Computed values

Calculations on the band of the O-H stretch of weakly hydrogen-bonded OH bonded to Si (the 2nd highest in wavenumber of 3 such; one mode per cell) at the reacting site after the step O-H* + HfI4 → O-HfI3* + HI on α-cristobalite SiO2(101) with a single-silanol density of 4.9 nm⁻² (supercell cross-section 1.6 nm²) with HSE06-D3(BJ) (remark: the product may have lower forms) yield a mean length of the stretching bonds of 0.962 Å.